First-principles data

Formula  Space group  Method  Result
LiBH4  Pnma  the Bethe-Salpeter equation for an X-ray absorption spectrum (on r²SCAN's bands)  Li K-edge XANES first-peak cross section (BSE) 13.1 Mb
Zn5Yb  #191  PBEsol  volume 16.3 Å3/atom